Simulation summary

At the r2SCAN on rescaled RPBE geometries level, the H–vacancy complex in cobalt metal [Fm-3m, no. 225] (FM) (remark: not checked against measurements; this functional tends to overestimate metals' moments) shows a common logarithm of the vacancy content per matrix atom that puts half of the H in H–vacancy complexes at 100 °C of -5.8, a common logarithm of the vacancy content per matrix atom that puts half of the H in H–vacancy complexes at 400 °C of -3.7 and a common logarithm of the vacancy content per matrix atom that puts half of the H in H–vacancy complexes at 800 °C of -2.7.
At the PBEsol on rescaled r2SCAN geometries level, hydrogen trapped by the nitrogen vacancy in tungsten mononitride [Pm-3m, no. 221] (remark: not checked against measurements) shows a common logarithm of the vacancy content per matrix atom that puts half of the H in H–vacancy complexes at 100 °C of -13.1, a common logarithm of the vacancy content per matrix atom that puts half of the H in H–vacancy complexes at 400 °C of -7.5 and a common logarithm of the vacancy content per matrix atom that puts half of the H in H–vacancy complexes at 800 °C of -5.0.
According to r2SCAN, hydrogen trapped by the aluminum vacancy in titanium monoaluminide [P4/mmm, no. 123] (remark: not checked against measurements; run without spin, though r2SCAN would give the crystal moments) has a common logarithm of the vacancy content per matrix atom that puts half of the H in H–vacancy complexes at 100 °C of -9.7, a common logarithm of the vacancy content per matrix atom that puts half of the H in H–vacancy complexes at 400 °C of -5.6 and a common logarithm of the vacancy content per matrix atom that puts half of the H in H–vacancy complexes at 800 °C of -3.7.
At the RPBE on rescaled r2SCAN geometries level, H trapped at a vacancy in Au [Fm-3m] (remark: not checked against measurements) shows a common logarithm of the vacancy content per matrix atom that puts half of the H in H–vacancy complexes at 100 °C of -4.4, a common logarithm of the vacancy content per matrix atom that puts half of the H in H–vacancy complexes at 400 °C of -2.4 and a common logarithm of the vacancy content per matrix atom that puts half of the H in H–vacancy complexes at 800 °C of -1.5.